Simulation summary

- rock-salt HfC [No. 225]: PBE incompressibility 251 GPa; vs measured: bulk modulus = 242 GPa (B1 NaCl, 298 K)
- HfSi2O6 [C222], +2.4% shear strain between [100] and [001]: PET-MAD-S 1.6+D3(BJ) (machine-learned potential) strain energy -0.009 meV atom⁻¹, σ_shear 0.060 GPa